First-principles data

indium oxide (InO) (I4/mmm, #139) / hybrid DFT (HSE06) / calculated band gap E_g 1.64 eV
thulium lead germanide (Tm5Pb3Ge) (C2/m, #12), (001) face / DFT (r2SCAN) / WF 3.49 eV
ZrSe2 (R-3m) / rev-vdW-DF2 / density ρ 5.30 g/cm³ / formation energy with respect to competing phases 13 meV atom⁻¹ [expt.: ZrSe2 (hexagonal, P-3m1): density = 5.48 g/cm³]
magnesium hafnium sulfide (Mg6HfS8) (Fm-3m, #225) / hybrid DFT (HSE06) / calculated band gap E_g 3.38 eV
LaOBr (P4/nmm, #129) / DD-RSH-CAM with spin-orbit coupling / calculated DD-RSH-CAM direct–fundamental gap difference E_g,dir − E_g 0.00 eV
lead terbium telluride (PbTb5Te5) (C2/m, #12), (010) face / r2SCAN+rVV10 / surface energy σ 0.60 J/m2
La3Bi2ThHO3 (Pmm2), temperature: 300 / Boltzmann equation in r2SCAN / r2SCAN BTE lattice thermal conductivity at 300 K, averaged over x, y and z 4.75 W m-1 K-1 / lattice thermal conductivity along the least conductive direction at 300 K (r2SCAN) 2.20 W m-1 K-1 / κ_L,max/κ_L,min (r2SCAN, 300 K) 2.8 / mean phonon Γ/ω (r2SCAN, 300 K) 1.4 % / Wigner coherence term as a fraction of the total lattice thermal conductivity at 300 K (r2SCAN, Boltzmann transport) 2.00 %
Cs4Zn6Ga4SnBi12 (I-43m, #217), temperature: 600, bands: hse06, doping: 19 / r2SCAN's bands fitted to HSE06's (with spin-orbit coupling) / HSE06+SOC band gap of the bands used (negative for band overlap) 0.34 eV
MoO(SO4) (P4/n, #85) / r2SCAN+U (remark: the magnetic order is undecided) / site magnetic moment (max.) 1.63 Bohr magnetons / saturation magnetisation μ_0M_s 0.00 T / magnetic energy difference ΔE = E_other − E_FM (lowest-energy other order) 0.0 meV per magnetic atom
ReB (P-6m2) / DFT (PBEsol) / bulk modulus B_0 368 GPa
Mg8Ti2CO9 (R-3m, #166) / r2SCAN, for the best-conducting or the mean polarisation / lowest plasmon resonance energy (max-conductivity or avg. polarization) 1.61 eV
indium telluride (In3Te) (R-3m, #166), spin-orbit: if heavy / the bands' velocities (r2SCAN, with PBEsol's spin-orbit correction) / Drude plasma frequency from r2SCAN, SOC-corrected where applicable 5.95 eV